{"compound": "Mg2Cd2S3Se", "space_group": "Amm2", "method": "DFT-LDA", "effective mass of electrons [mₑ]": 0.16}
{"compound": "Sn3ZrS7Se", "space_group": "P3m1", "method": "HSE", "effective mass of electrons [mₑ]": 0.55}